Calculated properties

Al2O3: α-Al2O3 with 1 O and 1 H added, in charge state −1, structure 527bf9 by r²SCAN => energy change from the start -0.15 eV
Zn-doped GaAs (10^16.3 cm⁻³) grown at 850 °C with an anion share of 0.35 by HSE (33% exact exchange) defect energies in mass action => log10 hole carrier concentration (cm-3) 16.29, common logarithm of the solubility per cubic centimeter 19.91, dopant supersaturation -1.50 eV
Si: silicon with 2 B added and 3 Si removed, in charge state −1, structure 40b3bb by our DFT code (PBEsol) => energy change from the start -0.37 eV
simple cubic Po, (10-14) facet by r²SCAN+rVV10 => surface formation energy 0.3 J/m^2
MgNi<sub>4</sub>Sm in F-43m by r²SCAN => calculated density 7.99 g/cm^3, energy relative to competing phases -37 meV atom⁻¹, electronic DOS g(E<sub>F</sub>) 0.56 per eV per atom
GaSb:Si (35% AlSb, [Si] = 10^18.5 cm⁻³, growth temperature 400 °C, anion share 0.67) by VASP (PBEsol with hybrid band edges) => log10 hole carrier concentration (cm-3) 18.37, common logarithm of the solubility per cubic centimeter 18.10, dopant supersaturation 0.0882 eV
Al<sub>2</sub>Na<sub>3</sub>O<sub>12</sub>P<sub>3</sub> in C2/c by r²SCAN => self-trapping energy of the hole polaron 0.77 eV, hole polaron level above the VBM 2.43 eV
RhSi<sub>3</sub>Y in I4mm by r²SCAN => total magnetic moment per atom 0.0 μB/atom